Simulation summary

formula  symmetry  functional  remark  energy relative to the Pm-3n structure [meV/atom]
W  Im-3m  EAM (force field)  -  -335.8
hexagonal close-packed Al  -  RPA@r2SCAN  -  -50.83
tetragonal Ti3Ir  P4/mmm  RPA@PBEsol  doubtful: it includes the strain energy of another functional's geometry  37.61